Calculations on monoclinic Ga2TeSe2 [Cc] (calculated at 600 K) with r²SCAN+rVV10 yield a cubic forces at classical thermal displacements percent of harmonic of 26, a four phonon percent of heat carrying phonons scattering of 29 and a tunnelling percent of conductivity of 9.
Calculations on monoclinic BaIn2(P2O7)2 [C2/c] (calculated at 300 K) with r2SCAN yield a cubic forces at classical thermal displacements percent of harmonic of 13, a four phonon percent of heat carrying phonons scattering of 12 and a tunnelling percent of conductivity of 35.
With r²SCAN+rVV10, we obtain for orthorhombic CsHoSiS4 [P212121] (calculated at 300 K) a cubic forces at classical thermal displacements percent of harmonic of 17, a four phonon percent of heat carrying phonons scattering of 10 and a tunnelling percent of conductivity of 10.
With r2SCAN, we obtain for tetragonal La2PdO4 [P4/ncc] (calculated at 300 K) a cubic forces at classical thermal displacements percent of harmonic of 18, a four phonon percent of heat carrying phonons scattering of 3 and a tunnelling percent of conductivity of 5.